compound & space group & system & functional & remark & CBM depth below vacuum [eV] \\
\hline
Cd₂PbS₃ & Imm2, orthorhombic & (100) surface plane, 6.3 Å film & GGA-PBEsol & - & 3.62 \\
GeSSe₅Sn₂ & Cm, monoclinic & freestanding sheet, 2 layers & PBE+D3(BJ) & doubtful & 5.55 \\
GaInN₂ & P3m1, trigonal & (11-20) surface plane, 5.0 Å film & GGA-PBEsol & - & 4.72 \\
GaInSe₂ & P-3m1, trigonal & freestanding sheet, 3 layers & r2SCAN+D3(BJ) & doubtful & 4.52 \\